Calculated properties

| Crystal | Space group | Theory | Result |
|---|---|---|---|
| monoclinic Ag2S4ThTl2 | C2/m, #12 | r2SCAN+rVV10 | Bader partial charge averaged over Tl sites 0.62 e; Bader partial charge averaged over Ag sites 0.31 e; Bader partial charge averaged over Th sites 2.32 e; Bader partial charge averaged over S sites -1.04 e |
| hexagonal HfNiP | P63/mmc, #194 | DFT (r2SCAN) | Bader partial charge averaged over Hf sites 1.80 e; Bader partial charge averaged over Ni sites -0.63 e; Bader partial charge averaged over P sites -1.17 e |
| monoclinic NaPaSe4Tl2 | P2/m, #10 | r2SCAN+rVV10 | Bader partial charge averaged over Na sites 0.85 e; Bader partial charge averaged over Tl sites 0.56 e; Bader partial charge averaged over Pa sites 2.13 e; Bader partial charge averaged over Se sites -1.03 e |
| trigonal Br6NpSrTl | P-31c, #163 | r2SCAN+U | Bader partial charge averaged over Tl sites 0.75 e; Bader partial charge averaged over Sr sites 1.60 e; Bader partial charge averaged over Np sites 2.01 e; Bader partial charge averaged over Br sites -0.73 e |